Simulation summary

Q: What does optB88-vdW//rev-vdW-DF2 give for SiH on Si-terminated C54-TiSi2(111) (remark: the same calculation in rev-vdW-DF2 missed its lab check)?
A: The formation energy ΔEf with respect to gaseous SiH4 and H2 is 0.01 eV.

Q: What does r²SCAN+rVV10 give for the removal of one surface atom as SiCl2(g) on mixed H/Cl-terminated Si(110), made from the one-H-per-top-Si-atom surface by replacing 7.2 H per nm² with Cl (1.25 nm² cell) (remark: not checked against measurements; an upper bound)?
A: The removal energy at the easiest site found, with any ligands taken from the surface is 4.13 eV.

Task: estimate the r²SCAN-D4//ωB97X-D3(BJ) result for the gas-phase dissociation IrCp(thf) → IrCp + THF (thf: tetrahydrofuran) (remark: not checked against measurements; a ground state's spin is unsure).
Answer: 0 K bond dissociation energy 1.24 eV

Task: estimate the DFT-r2SCAN result for an O vacancy in amorphous InGaZnO4 (cooled at 270 K/ps) (mean over O sites bonded to 2 Ga + 2 Zn) (remark: a learned potential made the glass; not checked against measurements).
Answer: energy relative to the mean O site, charge state +2 0.09 eV

Q: What does transition-state theory on optB88-vdW//r²SCAN+rVV10 give for the reaction SiH3(NiPr2) → SiH2(NiPr2)* + H* (SiH3(NiPr2) = (diisopropylamino)silane) at a full inhibitor layer of butanethiol (bound by BuSH → C4H9S* + ½ H2; 5.7 per nm²) on bare ruthenium(0001) (1.57 nm² cell, gas at 10 Pa) (remark: not checked against measurements; from a constrained structure, not a true saddle; the final products' energy is unknown; with estimated vibrations)?
A: The lg(r_net / s⁻¹) per site, competing pathways excluded, T = 150 °C is -57.7, the lg(r_net / s⁻¹) per site, competing pathways excluded, T = 250 °C is -46.9 and the lg(r_net / s⁻¹) per site, competing pathways excluded, T = 350 °C is -39.5.

Q: What does DFT-HSE06 give for ruthenium substituting for germanium in zincblende Ge0.5Si0.5 (remark: unreliable, as a larger cell changes the relaxation energy greatly)?
A: The mean energy of the phonons coupled to hole capture by a centre of charge -1 is 31 meV.

Q: What does rev-vdW-DF2 give for Ga-for-W substitution in a freestanding 2H-phase WSe2 monolayer (remark: such values missed their lab check)?
A: The (−/2−) CTL above the VBM is 1.70 eV, the (−/2−) CTL below the CBM is -0.10 eV and the (-1/-2) charge transition level relative to the vacuum level is -3.62 eV.

Task: estimate the PBEsol on rescaled r²SCAN geometries result for oxygen trapped by the nitrogen vacancy in TiN (#225) (O next to 6 Ti, including the vacancy's formation, O taken from H2O with release of H2, removed N referred to the pure element) (remark: not checked against measurements).
Answer: solution energy E_sol excluding zero-point energy 1.11 eV and E_sol incl. r2SCAN ZPE 0.88 eV

Q: What does r²SCAN on PBEsol geometries give for C atoms randomly occupying interstitial sites in Cu (#225) (2.9 per 100 lattice sites)?
A: The approximate relative contribution of copper to the PDOS at EF is 97 % and the approximate relative contribution of carbon to the PDOS at EF is 3 %.

Task: estimate the DFT-r2SCAN result for a native aluminum interstitial in Pd2Al3 (#164) (in an open site, not as a dumbbell, lowest such form found).
Answer: relaxation volume V_rel calculated with a supercell of 135 lattice sites 6.2 Å³ and Q_Bader(Al_i) 0.84 e

Task: estimate the DFT-HSE06 result for Ti on Ga's site in beta-Ga2O3 (C2/m) (on the 4i site with 6 O neighbours at a mean 2.00 Å) (remark: this method missed its lab check on levels).
Answer: emission linewidth at 300 K for hole capture by the 0 charge state 0.70 eV

Q: What does r²SCAN+rVV10 give for a free-standing (001) slab of polar orthorhombic (Pca21) HfO2 with 6 cation layers (polar axis c, with 2 × (O replaced by NH) on each face per 26 Å² cell, faces named by its polarization as cut) (remark: not checked against measurements; the film left that phase as it relaxed, and what it became depends on the search)?
A: The mean cation Bader charge QB in cation layer 1 from the positively polarised surface is 2.51 e, the mean cation Bader charge QB in cation layer 2 from the positively polarised surface is 2.62 e, the mean cation Bader charge QB in cation layer 3 from the positively polarised surface is 2.65 e, the mean cation Bader charge QB in cation layer 4 from the positively polarised surface is 2.65 e, the mean cation Bader charge QB in cation layer 5 from the positively polarised surface is 2.62 e and the mean cation Bader charge QB in cation layer 6 from the positively polarised surface is 2.51 e.

Q: What does CCSD(T)//ωB97X-D3(BJ) give for gaseous GaH2(NHMe) (name: dihydrido(methylamido)gallium)?
A: The vertical ionisation energy (VIE) is 8.98 eV.

Q: What does rev-vdW-DF2//r²SCAN+rVV10 give for the etch step *AlF2 + HF(g) → *AlF2-F + H (on 1 O) (HF splitting its H-F bond) on fluorinated α-Al2O3(0001), with 5.1 terminal F and 5.1 bridging F per nm² (1.37 nm² cell) (remark: not checked against measurements; other bonds change too; the product isn't quite the equation's)?
A: The product energy relative to the separated reactants is -0.37 eV.

Task: estimate the G0W0 from r²SCAN + r²SCAN relaxation energies result for tungsten at an interstitial site in zircon (ZrSiO4) (remark: a lower state may be missing; spin-orbit coupling matters here, and is left out; less sure for a partly filled d or f shell; an unsure finite-size correction; the host's gap may be too narrow; not converged with the cell's size; not checked against measurements).
Answer: (6+/5+) CTL above the VBM 1.53 eV

Task: estimate the rev-vdW-DF2 result for CH3Cl adsorbed on Si-terminated ZrSi2(021) (axes c < a < b).
Answer: ZPE change on adsorption 0.02 eV, Bader charge on the adsorbate (net) -0.08 e, ΔΦ_ads at an area of 0.92 nm² per adsorbate -0.79 eV and highest harmonic vibrational frequency of the adsorbate 3089 cm^-1

Task: estimate the r²SCAN+rVV10 result for a cluster of 6 Rh atoms on α-cristobalite SiO2(101) with 4.9 surface F per nm² (lowest form found, unreacted with the surface) (remark: this method missed its lab check).
Answer: formation energy per metal atom (reference: bulk metal) 2.70 eV and E_bind per atom, free-atom reference (positive = stable) 3.09 eV

Task: estimate the scalar-relativistic PBE0 result for a single gas-phase pair of neutral Sr and Ag atoms (lowest electronic state found, head-on collision, by centre-of-mass energy) (remark: not checked against measurements).
Answer: distance of closest approach at 1 eV 2.174 angstrom, distance of closest approach at 3 eV 1.991 angstrom, distance of closest approach at 10 eV 1.715 angstrom, distance of closest approach at 30 eV 1.444 angstrom, distance of closest approach at 100 eV 1.156 angstrom and distance of closest approach at 300 eV 0.917 angstrom

Q: What does rev-vdW-DF2 give for an interstitial C atom beneath the NbSi2(10-12) surface with Si termination (1.0 C atoms/nm², most stable site 2.15 to 4.3 Å deep)?
A: The ν_min(C) (lowest of 3 modes, fixed host) is 358 cm^-1, the median of the three carbon vibration frequencies in the rigid-lattice approximation is 421 cm^-1 and the highest of three vibrational eigenfrequencies with only the C atom free to move is 526 cm^-1.

Task: estimate the r²SCAN+rVV10 result for a shorted capacitor of polar (Pca21) HfO2 (001) between CoAl(110) electrodes (8 cation planes thick, CsCl-type CoAl strained to fit the film, abrupt single-domain model, polarization counted from cubic fluorite) (remark: not checked against measurements).
Answer: minor principal strain imposed on the electrode to fit the film (positive in tension) -7.3 % and max. principal electrode strain for lattice matching to the film (tensile > 0) -5.6 %

Q: What does HSE06 on r²SCAN geometries give for an O atom (bonded to 1 In and 3 Zn; 3.96 Å from the defect) at interstitial H (charge +1; as a hydroxyl; nearest metals Zn at 2.3 Å, Zn at 2.4 Å, In at 2.4 Å, Zn at 2.4 Å and In at 2.8 Å) in amorphous ternary oxide containing indium and zinc in a mole ratio of 1 to 2 (remark: such values missed their lab check; a learned potential made the glass)?
A: The nuclear quadrupole coupling constant C_Q of ¹⁷O is -2.54 MHz.

Q: What does LAK give for LuSi (#63) (remark: not checked against measurements)?
A: The Sharvin conductance per unit area through the (111) plane is 0.572 ×10¹⁵ S/m² and the mean ballistic G/A, averaged over all planes is 0.469 ×10¹⁵ S/m².

Task: estimate the r²SCAN+rVV10//rev-vdW-DF2 result for AlH(CH3)I* → AlH(CH3)* + I* on the Al-terminated θ-CuAl2(001) surface (remark: the same calculation in rev-vdW-DF2 missed its lab check; an earlier saddle may be higher).
Answer: forward barrier Ea,fwd, referenced to the adsorbed reactant 0.27 eV and energy of the activated complex relative to the reactant in the gas phase -1.79 eV

Q: What does DFT-r2SCAN give for oxygen trapped by the nitrogen vacancy in TaN (#189) (O next to 5 Ta) (remark: not checked against measurements)?
A: The vacancy trapping energy of interstitial oxygen neglecting zero-point energy (positive when trapping is favorable) is 1.99 eV and the interstitial O–vacancy binding energy including zero-point energy (positive = attractive) is 2.02 eV.